First-principles data

[DFT (r2SCAN)] thortveitite (Sc2Si2O7) (C2/m), +1.2% biaxial strain in the (001) plane: calculated smallest direct gap = 5.095 eV
[hybrid DFT (HSE06)] Sc4Pd3PtBi4 (P-43m): formation energy = -1.08 eV per atom
[hybrid DFT (HSE06)] YCsS2 (R-3m): calculated smallest direct gap = 3.710 eV
[PET-OMAD-S (machine-learned potential)] SnSi2Ge3 (Cm), biaxially strained by +1% in the (001) plane: energy relative to the unstrained cell = 1.691 meV/atom, mean in-plane stress, positive in tension = 1.134 GPa
[HSE06+BSE] VCs2OF5 (I4mm): binding energy of the lowest direct exciton = 3.995 eV, energy of the lowest bright exciton = 2.664 eV
[DFT-PBEsol] ScZrRuCu (P4mm): density of states within about 0.2 eV of the Fermi level = 0.789 states/eV per atom, shear modulus (Hill average) = 53.92 GPa, Young's modulus (Hill average) = 142.5 GPa, elastic constant C11 = 221.8 GPa, elastic constant C12 = 98.67 GPa, elastic constant C13 = 97.25 GPa
[DFT (r2SCAN)] Ti3MoSi2 (Fmm2), +1% uniaxial strain along [010] (remark: without LO-TO splitting): highest zone-center phonon = 461 cm⁻¹
[DFT (LDA)] Pb2Cs2O3 (R-3m): electron effective mass = 0.29 electron masses